Simulation summary

tetragonal zirconium nitride Zr2N (110) surface [I4_1/amd], 7.9-Å-thick slab by r2SCAN+rVV10 => work function 3.3 eV
Ir6NiGa5 [Immm], (001) surface, 12.7 Å film by HSE06 (remark: doubtful) => work function 5.0 eV
tetragonal lanthanum nickel ruthenium germanide LaNiRuGe2 (100) surface [I-4m2], 12.2-Å-thick slab by PBEsol => work function 3.7 eV
PbCdSn2S4 [Pm], sheet, 2 layers by LDA (remark: doubtful) => work function 3.5 eV
rhombohedral Ni-Cu compound Ni3Cu (11-20) surface [R-3m], 3.7-Å-thick slab by PBEsol+SOC => work function 4.6 eV
tetragonal Hf-Pd-Cu compound HfPdCu (110) surface [I4mm], 7.1-Å-thick slab by PBEsol => work function 4.3 eV
monoclinic Sc-Ag-Ga compound Sc2AgGa2 (010) surface [C2/m], 6.3-Å-thick slab by rMS-RPBEl => work function 3.9 eV
hexagonal Sr-Mg-Al compound SrMgAl4 (10-10) surface [P6/mmm], 12.0-Å-thick slab by optB88-vdW => work function 4.4 eV
tetragonal Mg-Sc-Ir compound MgSc5Ir4 (110) surface [P4/mmm], 6.6-Å-thick slab by r2SCAN+D3(BJ) => work function 3.9 eV
tetragonal Ag-Sn compound AgSn4 (101) surface [P4/nbm], 8.8-Å-thick slab by LDA => work function 4.3 eV
orthorhombic TeSe (001) surface [P2_12_12_1], 11.0-Å-thick slab by HSE06 => work function 5.1 eV
Sr-Ir compound Sr2Ir, (110)-oriented film, thickness: approx. 8 Å by r²SCAN => work function 2.8 eV
orthorhombic hafnium nickel carbide Hf2NiC (110) surface [Cmcm], 9.8-Å-thick slab by r²SCAN => work function 3.3 eV
tetragonal Mn-Co-Al compound MnCo4Al5 (110) surface [P4/mmm], 6.0-Å-thick slab by HISS (remark: doubtful) => work function 4.6 eV
ordered W0.5Mo0.5Ge, (11-20)-oriented film, around 10 angstroms thick, outermost germanium swapped out for silicon by r²SCAN => work function 4.2 eV
Hf2Zn3, (001) film, about 8 Å thick, with In for the outermost Zn by r²SCAN => work function 4.3 eV
tetragonal W2NbGe2Si4 (110) surface [I4mm], 9.2-Å-thick slab by optB86b-vdW => work function 4.5 eV
tetragonal Cr-Ni compound CrNi4 (001) surface [I4/m], 5.2-Å-thick slab by LDA => work function 4.7 eV
orthorhombic yttrium platinum germanide YPt4Ge (001) surface [Pmma], 13.7-Å-thick slab by r2SCAN+SOC => work function 3.8 eV
In2GaTe2Se [I4mm], (100) surface, 6.3 Å film by r2SCAN+D4 => work function 4.5 eV
Po [Pm-3m], (311) surface, 8.0 Å film by r²SCAN => work function 4.3 eV
rhombohedral Sr-Al compound SrAl (11-20) surface [R-3m], 4.5-Å-thick slab by HSE03 => work function 2.9 eV
rhombohedral Sr-Ag-Bi compound SrAgBi (11-20) surface [R-3m], 7.5-Å-thick slab by r²SCAN => work function 3.7 eV
orthorhombic Mn-Ir compound MnIr5 (010) surface [Cmmm], 11.4-Å-thick slab by PBEsol+SOC => work function 5.4 eV